First-principles data

| formula | space group | case | lab value | theory | calculated band gap [eV] |
|---|---|---|---|---|---|
| VO(PO4) | P4/n | - | - | r²SCAN+rVV10 | 2.33 |
| ZrSe3 (zirconium triselenide) | P21/m | - | optical gap 1.25 eV (ZrSe3 type) | DD-RSH-CAM with spin-orbit coupling | 1.03 |
| BaIn2Te2Se2 | F222 | - | - | G0W0 with spin-orbit coupling | 2.53 |
| CuMgVO4 | Cmcm | - | - | DD-r²SCANH with spin-orbit coupling | 2.90 |
| Ba2MgAsP | Cmc21 | - | - | DD-r²SCANH with spin-orbit coupling | 1.87 |
| Ra16Ga16O39(O2) | P1 | treated as non-magnetic | - | r2SCAN | 3.22 |
| Ba3GaAs3 | Cmce | - | - | HSE06 | 1.10 |
| Na16Pt7GeH16F64 | C2/m | - | - | HSE06 | 4.77 |
| IrSbTe | P213 | - | - | HSE06 | 1.26 |
| Ac6NpO12 | R-3 | - | - | HSE06 | 3.67 |
| MoSb2Se | P21/c | - | - | r²SCAN+rVV10 | 0.00 |
| NaTi2SbO6 | P4mm | - | - | r2SCAN | 2.16 |